Within r²SCAN, CrPdPtRh [P4mm, #99] (+1.5% biaxial strain in the (100) plane) is found to have a V/N of 15 A^3/atom. TiAl3-type InPd3 [I4/mmm, #139] was studied in WC, where its V/N equals 16 A^3/atom. GaBN2 [Aem2] (at 2 GPa) was studied in rev-vdW-DF2, where its V/N equals 10 A^3/atom. Within PET-OMat-S (machine-learned potential), MgS2Ti6 [P-62m, #189] is found to have a V/N of 16 A^3/atom.